[r2SCAN+rVV10] PoSe₂ (R3̄m): ΔEf = -0.13 eV/atom